Calculations on Pt2CoNiSi4 (space group Pm) with MACE-MPA-0 (machine-learned potential) yield a lowest optical phonon at the zone centre (negative if imaginary) of 68.18 cm⁻¹.

With PET-OMat-S+D3(BJ) (machine-learned potential), we obtain for HgZnTe2 (space group P-4m2) a lowest optical phonon at the zone centre (negative if imaginary) of 27.66 cm⁻¹.

With PET-OMat-S (machine-learned potential), we obtain for monoclinic Pb6S3Se2Te (space group P2/m) a lowest optical phonon at the zone centre (negative if imaginary) of -58.86 cm⁻¹.

With DFT (r2SCAN), we obtain for tetragonal AlNaSi (space group P4/nmm) (biaxially strained by +1% in the (110) plane) a lowest optical phonon at the zone centre (negative if imaginary) of 104.3 cm⁻¹.

With MACE-MPA-0 (machine-learned potential), we obtain for tetragonal GaZn2Zr (space group P4/mmm) a lowest optical phonon at the zone centre (negative if imaginary) of 109.5 cm⁻¹.

With DFT (r2SCAN), we obtain for tetragonal CuH3K (space group I4/mcm) (biaxially strained by +3% in the (001) plane) a lowest optical phonon at the zone centre (negative if imaginary) of -110.5 cm⁻¹.

With PET-MAD-S 1.6 (machine-learned potential), we obtain for rhombohedral AlGaNP (space group R3m) a lowest optical phonon at the zone centre (negative if imaginary) of 121.6 cm⁻¹.

With PET-OMat-S (machine-learned potential), we obtain for tetragonal HgPb4Se5 (space group I4/mmm) a lowest optical phonon at the zone centre (negative if imaginary) of -34.96 cm⁻¹.

Calculations on cubic In2O (space group Pn-3m) with DFT (PBE) yield a lowest optical phonon at the zone centre (negative if imaginary) of -87.07 cm⁻¹.

With WC, we obtain for Ca2TiPbO6 (space group Fm-3m) a lowest optical phonon at the zone centre (negative if imaginary) of -245.6 cm⁻¹.

Calculations on a two-dimensional crystal of CdI2 (under an in-plane biaxial strain of -1.5%) with DFT (PBEsol) yield a lowest optical phonon at the zone centre (negative if imaginary) of 52.14 cm⁻¹.

With DFT (PBEsol), we obtain for ZnSc2O4 (space group Fd-3m) a lowest optical phonon at the zone centre (negative if imaginary) of 110.2 cm⁻¹.

With PET-OMat-S+D3(BJ) (machine-learned potential), we obtain for trigonal ordered GaTe0.25Se0.375S0.375 (space group P3m1) a lowest optical phonon at the zone centre (negative if imaginary) of 13.62 cm⁻¹.

With DFT (LDA), we obtain for 1T-HfSe2 (space group P-3m1) ([11-20] axis strained by -1.5%, remaining dimensions unchanged) a lowest optical phonon at the zone centre (negative if imaginary) of 98.36 cm⁻¹.

With SevenNet-l3i5 (machine-learned potential), we obtain for RhCo (space group P3m1) a lowest optical phonon at the zone centre (negative if imaginary) of 24.91 cm⁻¹.

Calculations on ZnSiO3 (space group Cm) with rigid-ion Morse (force field) (remark: doubtful: it relaxed to a cell whose proportions differ from the given one's by over 8%) yield a lowest optical phonon at the zone centre (negative if imaginary) of -154.2 cm⁻¹.

Calculations on orthorhombic FeO4V (space group Cmmm) with SevenNet-0 (machine-learned potential) yield a lowest optical phonon at the zone centre (negative if imaginary) of -228.0 cm⁻¹.

With PBE+D3, we obtain for tetragonal NaSb (space group P4/mmm) a lowest optical phonon at the zone centre (negative if imaginary) of 113.3 cm⁻¹.

Calculations on TiWTe8 (space group P422) with DFT (PBEsol) yield a lowest optical phonon at the zone centre (negative if imaginary) of -34.99 cm⁻¹.

With PBE+D3, we obtain for trigonal ordered AlAs0.5Sb0.5 (space group P3m1) a lowest optical phonon at the zone centre (negative if imaginary) of 54.79 cm⁻¹.

With DFT (PBEsol), we obtain for Mg2Pb (space group Fm-3m) (+2% uniaxial strain along [110]) a lowest optical phonon at the zone centre (negative if imaginary) of 164.6 cm⁻¹.

With DFT (PBE), we obtain for rhombohedral CSi (space group R-3m) a lowest optical phonon at the zone centre (negative if imaginary) of 199.3 cm⁻¹.

With SevenNet-l3i5 (machine-learned potential), we obtain for B20 NiSi (space group P213) a lowest optical phonon at the zone centre (negative if imaginary) of 119.2 cm⁻¹.

With DFT (PBEsol), we obtain for antifluorite K2Se (+3% biaxial strain in (001), no Poisson relaxation) a lowest optical phonon at the zone centre (negative if imaginary) of 106.1 cm⁻¹, a mean electronic relative permittivity of 3.356, a long-wavelength refractive index (mean over directions) of 1.832 and a birefringence (extraordinary less ordinary index) of -0.001.